With HSE06 hybrid DFT, we obtain for BaMg2Cu2 (space group I4/mmm, tetragonal) a volume of 24.5 Å³/atom.